Computed values

Formula, Symmetry, System, Method, Density of states within about 0.2 eV of the Fermi level [states/eV per atom], Mean Fermi velocity [10⁵ m/s], "Uniaxial stress, positive in tension [GPa]"
NiAs-type SnCu, P63/mmc, -1.5% uniaxial strain along [0001], PBEsol, 0.323, 11.73, -2.170